{"formula": "beta-silicon nitride", "sg": "P6₃/m, hexagonal", "case": "Cᵢ center, charge +3, spin 1/2, about Cs symmetry, nucleus: N with 1 C at 1.41 Å and 2 Si at 1.73 Å, 1.41 Å from the atom with the most spin", "xc": "HSE06", "smallest-magnitude principal value of the ¹⁴N hyperfine tensor [MHz]": 9.10, "principal component of A(¹⁴N) with the second-largest magnitude [MHz]": 9.33, "largest-magnitude principal component of the nitrogen-14 hyperfine interaction [MHz]": 32.3, "core polarisation term of the ¹⁴N isotropic HFCC [MHz]": -6.65}